[r²SCAN] gamma-Ni31Si12, Ne interstitial: net cell magnetic moment change ΔM for one added Ne atom = 0.00 Bohr magnetons
[r²SCAN] monoclinic CoGe [C2/m], interstitial Ne: net cell magnetic moment change ΔM for one added Ne atom = 3.67 Bohr magnetons